Calculations on the reaction Si-H* + SiMe3(NMe2) → Si-SiMe3* + HNMe2 (SiMe3(NMe2) = (dimethylamino)trimethylsilane) on (101) surface of α-cristobalite SiO₂ with 4.9 Si–H bonds per nm² (simulation cell cross-section 1.63 nm²) with rev-vdW-DF2//r²SCAN+rVV10 (remark: not checked against measurements) yield a reaction energy from the separated reactants to the adsorbed products of 0.28 eV, an overall reaction energy, separated reactants to separated products of 0.46 eV and a product desorption energy of 0.17 eV.